First-principles data

- low-density a-InGaZnO$_{4}$ (ρ = 5.53 g/cm³), 10 non-hydroxyl O atoms (those within 4 Å of the defect) at interstitial H (charge +1; as a hydroxyl; nearest metals In at 2.5 Å, Zn at 2.6 Å, Zn at 2.8 Å, Ga at 2.9 Å and Zn at 3.2 Å): DFT-r2SCAN (remark: not checked against measurements; a learned potential made the glass; without the cell's charged background, about 0.2 eV higher per unit of positive charge) mean initial-state O 1s binding-energy shift (relative to the same atoms without the defect) 0.04 eV
- amorphous In-Ga-Zn oxide (In:Ga:Zn = 1:4:1), 14 O atoms (those within 4 Å of the defect) at an O vacancy (charge +2; the missing O was bonded to 1 In and 2 Ga; nearest metals Ga at 2.4 Å, In at 2.5 Å, Ga at 2.9 Å, Ga at 2.9 Å and Ga at 3.3 Å): DFT-r2SCAN (remark: not checked against measurements; a learned potential made the glass; without the cell's charged background, about 0.2 eV higher per unit of positive charge) mean initial-state O 1s binding-energy shift (relative to the same atoms without the defect) 0.36 eV
- amorphous Ga-Zn oxide (Ga:Zn = 5:1), 13 O atoms (those within 4 Å of the defect) at an O vacancy (charge 0; the missing O was bonded to 2 Ga and 2 Zn; nearest metals Ga at 1.5 Å, Ga at 1.7 Å, Zn at 2.5 Å, Zn at 2.6 Å and Ga at 3.3 Å): DFT-r2SCAN (remark: not checked against measurements; a learned potential made the glass) mean initial-state O 1s binding-energy shift (relative to the same atoms without the defect) -0.03 eV
- amorphous In-Zn mixed oxide with a molar In-to-Zn ratio of 1:3, 12 O atoms (those within 4 Å of the defect) at an O vacancy holding one H (charge -1; as H on metal; the missing O was bonded to 1 In and 3 Zn; nearest metals Zn at 1.9 Å, Zn at 2.0 Å, Zn at 2.1 Å, In at 2.1 Å and Zn at 3.0 Å): DFT-r2SCAN (remark: not checked against measurements; a learned potential made the glass; it may ionize in a larger cell; metals trap two of the electrons, and in HSE06 such forms are almost never as stable as charge +1; without the cell's charged background, about 0.2 eV higher per unit of positive charge) mean initial-state O 1s binding-energy shift (relative to the same atoms without the defect) -0.07 eV
- amorphous oxide with a metal composition of In:Ga:Zn = 1:1:2, 11 O atoms (those within 4 Å of the defect) at an O vacancy (charge 0; the missing O was bonded to 1 In, 1 Ga and 1 Zn; nearest metals Ga at 1.4 Å, In at 1.8 Å, Zn at 2.4 Å, Zn at 3.2 Å and Zn at 3.3 Å): DFT-r2SCAN (remark: not checked against measurements; a learned potential made the glass) mean initial-state O 1s binding-energy shift (relative to the same atoms without the defect) 0.01 eV
- amorphous oxide with a metal composition of In:Ga:Zn = 4:1:1, 10 O atoms (those within 4 Å of the defect) at an O vacancy holding one H (charge -1; as H on metal; the missing O was bonded to 3 In and 1 Ga; nearest metals In at 2.2 Å, In at 2.2 Å, Ga at 2.6 Å, In at 2.9 Å and In at 3.0 Å): DFT-r2SCAN (remark: not checked against measurements; a learned potential made the glass; metals trap two of the electrons, and in HSE06 such forms are almost never as stable as charge +1; includes a lasting rearrangement of the glass; without the cell's charged background, about 0.2 eV higher per unit of positive charge) mean initial-state O 1s binding-energy shift (relative to the same atoms without the defect) 0.04 eV
- glassy Ga$_{2}$O$_{3}$, 15 O atoms (those within 4 Å of the defect) at an O vacancy holding one H (charge -1; as H on metal; the missing O was bonded to 3 Ga; nearest metals Ga at 1.7 Å, Ga at 1.9 Å, Ga at 2.2 Å, Ga at 2.7 Å and Ga at 3.2 Å): DFT-r2SCAN (remark: not checked against measurements; a learned potential made the glass; metals trap two of the electrons, and in HSE06 such forms are almost never as stable as charge +1; without the cell's charged background, about 0.2 eV higher per unit of positive charge) mean initial-state O 1s binding-energy shift (relative to the same atoms without the defect) -0.19 eV
- amorphous In-Zn mixed oxide with a molar In-to-Zn ratio of 5:1, 15 O atoms (those within 4 Å of the defect) at an O vacancy holding two H (charge 0; as two H on metals; the missing O was bonded to 3 In; nearest metals In at 2.0 Å, In at 2.1 Å, In at 2.3 Å, In at 2.8 Å and In at 3.3 Å): DFT-r2SCAN (remark: not checked against measurements; a learned potential made the glass) mean initial-state O 1s binding-energy shift (relative to the same atoms without the defect) -0.01 eV
- amorphous Ga-Zn mixed oxide with a molar Ga-to-Zn ratio of 1:2, 12 O atoms (those within 4 Å of the defect) at an O vacancy (charge +2; the missing O was bonded to 4 Zn; nearest metals Zn at 2.1 Å, Zn at 2.4 Å, Zn at 2.5 Å, Zn at 2.9 Å and Ga at 3.0 Å): DFT-r2SCAN (remark: not checked against measurements; a learned potential made the glass; includes a lasting rearrangement of the glass; without the cell's charged background, about 0.2 eV higher per unit of positive charge) mean initial-state O 1s binding-energy shift (relative to the same atoms without the defect) 0.21 eV
- amorphous In-Ga-Zn oxide (In:Ga:Zn = 2:1:1), 12 O atoms (those within 4 Å of the defect) at an O vacancy (charge +2; the missing O was bonded to 1 In, 2 Ga and 1 Zn; nearest metals Ga at 2.1 Å, Ga at 2.2 Å, In at 2.7 Å, Ga at 3.0 Å and Zn at 3.1 Å): DFT-r2SCAN (remark: not checked against measurements; a learned potential made the glass; includes a lasting rearrangement of the glass; without the cell's charged background, about 0.2 eV higher per unit of positive charge) mean initial-state O 1s binding-energy shift (relative to the same atoms without the defect) 0.07 eV
- amorphous oxide with a metal composition of In:Ga:Zn = 2:2:1, 12 O atoms (those within 4 Å of the defect) at interstitial H (charge -1; as H on metal; nearest metals Zn at 1.7 Å, Ga at 1.7 Å, Ga at 3.1 Å, Ga at 3.4 Å and Zn at 3.5 Å): DFT-r2SCAN (remark: not checked against measurements; a learned potential made the glass; usually not the lowest form at this charge; without the cell's charged background, about 0.2 eV higher per unit of positive charge) mean initial-state O 1s binding-energy shift (relative to the same atoms without the defect) 0.03 eV
- amorphous Al$_{2}$O$_{3}$ layer contacted on both sides by Mo(110), model's 4 O atoms bonded to three Al and one Mo in the amorphous Al2O3 in a stack: PBEsol on r²SCAN geometries (remark: atoms' shifts narrowly missed their lab check; one small model of the interface; the stack has a lower, rebuilt form; the shift's zero is unsure by a few tenths of an eV) mean initial-state O 1s binding-energy shift (relative to the mean line 3 to 5.5 Å from the metal in the amorphous Al2O3) 0.37 eV, lowest initial-state O 1s binding-energy shift (relative to the mean line 3 to 5.5 Å from the metal in the amorphous Al2O3) 0.27 eV, highest initial-state O 1s binding-energy shift (relative to the mean line 3 to 5.5 Å from the metal in the amorphous Al2O3) 0.48 eV
- amorphous InGaZnO$_{4}$ with an amorphous SiO$_{2}$ overlayer, model's 9 O atoms bonded to one In, one Si and one Zn in the amorphous SiO2 in a stack: PBEsol on HSE06 geometries (remark: atoms' shifts narrowly missed their lab check; one small model of the interface; includes this model's interface dipole) mean initial-state O 1s binding-energy shift (relative to the mean line inside the amorphous InGaZnO4) -0.34 eV, lowest initial-state O 1s binding-energy shift (relative to the mean line inside the amorphous InGaZnO4) -0.52 eV, highest initial-state O 1s binding-energy shift (relative to the mean line inside the amorphous InGaZnO4) -0.11 eV
- amorphous oxide with a metal composition of In:Ga:Zn = 4:2:3, 14 non-hydroxyl O atoms (those within 4 Å of the defect) at interstitial H (charge +1; as a hydroxyl; nearest metals Zn at 2.4 Å, Zn at 2.5 Å, Ga at 2.6 Å, In at 2.7 Å and In at 2.8 Å): DFT-r2SCAN (remark: not checked against measurements; a learned potential made the glass; without the cell's charged background, about 0.2 eV higher per unit of positive charge) mean initial-state O 1s binding-energy shift (relative to the same atoms without the defect) 0.08 eV
- amorphous oxide with a metal composition of In:Ga:Zn = 1:3:6, 11 O atoms (those within 4 Å of the defect) at an O vacancy (charge 0; the missing O was bonded to 2 Ga and 2 Zn; nearest metals Ga at 1.4 Å, Ga at 1.6 Å, Zn at 2.1 Å, Zn at 2.5 Å and Zn at 3.3 Å): DFT-r2SCAN (remark: not checked against measurements; a learned potential made the glass) mean initial-state O 1s binding-energy shift (relative to the same atoms without the defect) -0.09 eV
- amorphous oxide with a metal composition of In:Ga:Zn = 2:1:3, 12 non-hydroxyl O atoms (those within 4 Å of the defect) at interstitial H (charge +1; as a hydroxyl; nearest metals Zn at 2.3 Å, In at 2.3 Å, Zn at 2.4 Å, Ga at 2.7 Å and Zn at 3.0 Å): DFT-r2SCAN (remark: not checked against measurements; a learned potential made the glass; without the cell's charged background, about 0.2 eV higher per unit of positive charge) mean initial-state O 1s binding-energy shift (relative to the same atoms without the defect) 0.18 eV
- glassy In$_{2}$O$_{3}$, 12 O atoms (those within 4 Å of the defect) at an O vacancy (charge +2; the missing O was bonded to 3 In; nearest metals In at 2.1 Å, In at 2.5 Å, In at 3.3 Å, In at 3.4 Å and In at 3.5 Å): DFT-r2SCAN (remark: not checked against measurements; a learned potential made the glass; includes a lasting rearrangement of the glass; without the cell's charged background, about 0.2 eV higher per unit of positive charge) mean initial-state O 1s binding-energy shift (relative to the same atoms without the defect) 0.24 eV
- amorphous oxide with a metal composition of In:Ga:Zn = 5:1:3, 11 O atoms (those within 4 Å of the defect) at an O vacancy (charge +2; the missing O was bonded to 3 In; nearest metals In at 2.1 Å, In at 2.4 Å, In at 2.5 Å, Ga at 3.1 Å and Zn at 3.5 Å): DFT-r2SCAN (remark: not checked against measurements; a learned potential made the glass; without the cell's charged background, about 0.2 eV higher per unit of positive charge) mean initial-state O 1s binding-energy shift (relative to the same atoms without the defect) 0.32 eV
- amorphous In-Zn mixed oxide with a molar In-to-Zn ratio of 1:1, 11 non-hydroxyl O atoms (those within 4 Å of the defect) at interstitial H (charge +1; as a hydroxyl; nearest metals In at 2.6 Å, In at 2.6 Å, In at 2.7 Å, In at 2.8 Å and In at 2.8 Å): DFT-r2SCAN (remark: not checked against measurements; a learned potential made the glass; includes a lasting rearrangement of the glass; without the cell's charged background, about 0.2 eV higher per unit of positive charge) mean initial-state O 1s binding-energy shift (relative to the same atoms without the defect) -0.03 eV
- amorphous In-Ga-Zn oxide (In:Ga:Zn = 5:1:6), 11 O atoms (those within 4 Å of the defect) at interstitial H (charge -1; as H on metal; nearest metals In at 2.1 Å, In at 2.2 Å, In at 2.2 Å, In at 2.9 Å and Zn at 2.9 Å): DFT-r2SCAN (remark: not checked against measurements; a learned potential made the glass; usually not the lowest form at this charge; without the cell's charged background, about 0.2 eV higher per unit of positive charge) mean initial-state O 1s binding-energy shift (relative to the same atoms without the defect) -0.08 eV
- amorphous oxide with a metal composition of In:Ga:Zn = 2:1:2, 91 O atoms, melt-quench model no. 1, without defects: DFT-r2SCAN (remark: not checked against measurements; a learned potential made the glass) mean initial-state O 1s binding-energy shift (of the 7 bonded to 2 Ga and 1 Zn, relative to the mean of all) 0.14 eV, mean initial-state O 1s binding-energy shift (of the 4 bonded to 1 Ga and 3 Zn, relative to the mean of all) -0.02 eV, mean initial-state O 1s binding-energy shift (of the 3 bonded to 2 In and 2 Ga, relative to the mean of all) -0.09 eV, mean initial-state O 1s binding-energy shift (of the 8 bonded to 2 In, 1 Ga and 1 Zn, relative to the mean of all) 0.09 eV, mean initial-state O 1s binding-energy shift (of the 10 bonded to 2 In and 1 Zn, relative to the mean of all) -0.37 eV, mean initial-state O 1s binding-energy shift (of the 13 bonded to 2 In and 2 Zn, relative to the mean of all) 0.15 eV
- amorphous In-Zn oxide (In:Zn = 1:5), 15 O atoms (those within 4 Å of the defect) at an O vacancy holding two H (charge 0; as two H on metals; the missing O was bonded to 1 In and 3 Zn; nearest metals Zn at 2.0 Å, Zn at 2.1 Å, In at 2.4 Å, Zn at 2.6 Å and Zn at 2.6 Å): DFT-r2SCAN (remark: not checked against measurements; a learned potential made the glass) mean initial-state O 1s binding-energy shift (relative to the same atoms without the defect) -0.01 eV
- amorphous oxide with a metal composition of In:Ga:Zn = 3:1:1, 12 O atoms (those within 4 Å of the defect) at an O vacancy (charge 0; the missing O was bonded to 2 In, 1 Ga and 1 Zn; nearest metals In at 1.4 Å, Ga at 1.7 Å, Zn at 2.5 Å, In at 2.5 Å and In at 3.7 Å): DFT-r2SCAN (remark: not checked against measurements; a learned potential made the glass) mean initial-state O 1s binding-energy shift (relative to the same atoms without the defect) 0.10 eV
- amorphous Ga-Zn mixed oxide with a molar Ga-to-Zn ratio of 1:5, 12 O atoms (those within 4 Å of the defect) at interstitial H (charge -1; as H on metal; nearest metals Zn at 1.6 Å, Zn at 2.7 Å, Zn at 2.8 Å, Zn at 3.0 Å and Zn at 3.2 Å): DFT-r2SCAN (remark: not checked against measurements; a learned potential made the glass; usually not the lowest form at this charge; includes a lasting rearrangement of the glass; without the cell's charged background, about 0.2 eV higher per unit of positive charge) mean initial-state O 1s binding-energy shift (relative to the same atoms without the defect) -0.08 eV